Simulation summary

PET-OMat-S (machine-learned potential) predicts that orthorhombic ordered AlAs₀.₂₅Sb₀.₇₅ [Pmm2, #25] has an elastic Debye temperature of 297.9 K.
DFT-PBEsol gives Cs2SnCl5I [I4mm] an elastic Debye temperature of 128.0 K.
WC gives rhombohedral PbCaS₂ [R3̄m, #166] an elastic Debye temperature of 296.4 K.
DFT (r2SCAN) gives tetragonal W₂RuPt [P4/mmm, #123] an elastic Debye temperature of 417.7 K.
hybrid DFT (HSE06) gives tetragonal Ba₂MgAu [P4/mmm, #123] an elastic Debye temperature of 144.1 K.
DFT-PBEsol predicts that ScAuZnAl [F-43m] has an elastic Debye temperature of 269.8 K.
DFT-PBEsol predicts that rhombohedral ordered Na₀.₈K₀.₂H [R3̄m, #166] has an elastic Debye temperature of 445.4 K.
DFT-PBEsol predicts that RuSi [Pnma] has an elastic Debye temperature of 523.2 K.
PET-OMat-S (machine-learned potential) gives V3FeO6 [R3] an elastic Debye temperature of 405.9 K.
DFT-PBEsol gives Ta2NbAl9 [Fmmm] an elastic Debye temperature of 554.6 K.
DFT-PBEsol gives Rb2MgI3Cl [Immm] an elastic Debye temperature of 128.0 K.
SOGGA predicts that HfCu [P4/nmm] has an elastic Debye temperature of 298.0 K.